According to r²SCAN with HSE06 band edges, a Cd-on-Na antisite in Na$_{4}$CdU$_{3}$N$_{8}$ in R$\bar{3}$m, No. 166 (3a site (0, 0, 0), in equilibrium with the host's decomposition products) (remark: further charges may be stable) has a defect formation energy with E$_{F}$ halfway between the VBM and CBM of 0.79 eV.

At the r2SCAN level, Sc2RhIrAl4 in Amm2 shows an electric field gradient (EFG) V$_{zz}$ at iridium nuclei of -10.1 ×10²¹ V/m², an asymmetry parameter of the electric field gradient at Ir of 0.04, an absolute value of the nuclear quadrupole coupling constant of iridium of 199 MHz and a highest ν$_{NQR}$(Ir) of 99.7 MHz.

According to r²SCAN with HSE06 band edges, a Zn interstitial defect in rutile (TiO$_{2}$) (in the growth environment that most promotes this defect) (remark: further charges may be stable) has a formation energy at the VBM for charge state +2 of -4.20 eV and a formation energy at the VBM for charge state +1 of -0.95 eV.

According to HSE06, C on N's site next to O on N's site in Si2N2O in Cmc21 (remark: C_N–O_N(-1) is lower with its parts further apart) has a metastable (-1/-2) CTL above the VBM of 4.73 eV and a metastable (-1/-2) CTL below the CBM of 1.85 eV.

At the HSE06 level, AlCoF5 in Immm shows a computed E$_{g}$^dir of 5.19 eV.

According to r²SCAN+rVV10 shifted to the HSE06 gap, InPu$_{2}$Cl$_{6}$ in P$\bar{3}$1m, No. 162 has an ideal solar cell efficiency for a 0.5 μm thick absorber with direct absorption only of 19.0 %.

According to r²SCAN+rVV10, Ag$_{2}$CdSiTe$_{3}$Se in Cm, No. 8 has a √⟨u²⟩ per Cartesian component for Ag at 0 K of 0.056 Å, a √⟨u²⟩ per Cartesian component for Cd at 0 K of 0.050 Å, a √⟨u²⟩ per Cartesian component for Si at 0 K of 0.051 Å, a √⟨u²⟩ per Cartesian component for Te at 0 K of 0.044 Å and a √⟨u²⟩ per Cartesian component for Se at 0 K of 0.047 Å.

According to r2SCAN, Ag$_{2}$Ga$_{2}$TeS$_{3}$ in C2, No. 5 has a √⟨u²⟩ per Cartesian component for Ag at 0 K of 0.055 Å, a √⟨u²⟩ per Cartesian component for Ga at 0 K of 0.045 Å, a √⟨u²⟩ per Cartesian component for Te at 0 K of 0.041 Å and a √⟨u²⟩ per Cartesian component for S at 0 K of 0.053 Å.

According to r²SCAN with HSE06 band edges, N on O's site in Ba2AlNbO6 in Fm-3m has a (0/-1) CTL below the CBM of 2.76 eV.

At the r2SCAN level, CoNi2Ir in Pmm2 shows an absolute value of the nuclear quadrupole coupling constant of iridium of 166 MHz and a highest ν$_{NQR}$(Ir) of 85.2 MHz.

At the r²SCAN with HSE06 band edges level, the Ag self-interstitial in Ag$_{4}$SiO$_{4}$ in P4$_{2}$/n, No. 86 (host decomposition products as atomic reservoirs) shows a formation energy at the VBM for charge state +1 of 0.59 eV.

At the r2SCAN level, Mg$_{2}$Ir$_{2}$Al$_{3}$ in C2/m, No. 12 shows an absolute value of the nuclear quadrupole coupling constant of iridium of 446 MHz and a highest ν$_{NQR}$(Ir) of 228 MHz.

At the r²SCAN+U level, Sr$_{2}$La$_{3}$Ti$_{2}$O$_{10}$ in Pm, No. 6 shows an energy above the hull (EAH) of 37 meV/atom and a density of 5.98 g/cm3.

According to r2SCAN, Cl as an interstitial at the interface of NiSi2(111) on Si(111), type A (1.95×10¹⁴ per cm²) (remark: another sort of site lies lower; an idealized interface; this method failed its lab check) has a solute segregation energy ΔE$_{seg}$ referenced to a bulk-like site in Si of -0.51 eV, an energy of segregation to the interface from within NiSi$_{2}$ of -3.22 eV and a transfer energy from bulk Si to bulk NiSi$_{2}$ of 2.72 eV.

According to r²SCAN with HSE06 band edges, a Fe substitutional on Zn in ordered Cd$_{0.5}$Zn$_{0.5}$O in Pna2$_{1}$, No. 33 (in the growth environment that most promotes this defect) (remark: further charges may be stable; Its formation energy is below zero at every Fermi level, so either the crystal takes up this defect in bulk, or a competing phase that would limit it isn't listed) has a formation energy at the VBM for charge state +3 of -1.44 eV and a formation energy at the VBM for charge state +2 of -1.32 eV.

According to r2SCAN, amorphous zirconium-tantalum-copper-silicon (67 at.% Zr, 15 at.% Ta, 8 at.% Cu and 10 at.% Si) (remark: a learned potential made the glass) has an elastic modulus of 77.001 GPa.

According to G0W0@r²SCAN, orthorhombic HoCoO$_{3}$ (lattice parameters and atomic positions from r2SCAN+U) (remark: 4f levels left out) has a computed energy gap of 1.78 eV.

According to r²SCAN + spin-orbit coupling, Fe$_{4}$Rh$_{3}$Ir in Pmmm, No. 47 has a MAE per unit volume of 0.011 MJ/m³ and a magnetocrystalline anisotropy (MCA) of 0.0018 meV per magnetic atom.

At the r²SCAN with HSE06 band edges level, a Mn substitutional on Ga in Sr$_{3}$GaN$_{3}$ in P6$_{3}$/m, No. 176 (in the growth environment that most promotes this defect) (remark: further charges may be stable; Its formation energy is below zero at every Fermi level, so either the crystal takes up this defect in bulk, or a competing phase that would limit it isn't listed) shows a defect formation energy with E$_{F}$ halfway between the VBM and CBM of -0.97 eV.

At the HSE06 level, FeVSe$_{3}$ in P2$_{1}$, No. 4 shows a computed E$_{g}$^dir of 1.54 eV.

At the r²SCAN with HSE06 band edges level, a missing O atom in MgSeO$_{4}$ in Pnma, No. 62 (4c site (0.12, 0.25, 0.79), in equilibrium with the host's decomposition products) (remark: further charges may be stable) shows a formation energy at the VBM for charge state +2 of -1.56 eV, a formation energy at the VBM for charge state +1 of -0.80 eV and a formation energy at the VBM for charge state 0 of 0.78 eV.

According to r²SCAN + spin-orbit coupling, CsFeBP2O8(OH) in P21/c has an orbital moment μ$_{L}$ of Fe for spins parallel to [1 0 −0.60] of 0.013 μ_B and an orbital moment μ$_{L}$ of Fe for b-axis magnetisation of 0.013 μ_B.

According to r2SCAN, MgNi$_{2}$ in P6$_{3}$/mmc, No. 194 has a Curie temperature (Tc) of 144 K, a magnetic transition temperature from mean-field theory (MFT) of 232 K, an asymptotic Curie temperature of 231 K and a magnon energy bandwidth of 597 meV.

At the r²SCAN + spin-orbit coupling level, ZrCo5Zn7 in Imm2 shows a zirconium orbital moment m$_{orb}$ for S ∥ c of -0.002 μ_B and an orbital moment μ$_{L}$ of Zr for b-axis magnetisation of 0.003 μ_B.